Computed values

DFT (r2SCAN) gives Zn3TeS2 (Cc) an electron effective mass along a direction 33° from [001] of 0.17 m_e, a mn* at 33° to the bc-plane normal of 0.17 m_e and a me*[010] of 0.18 m_e.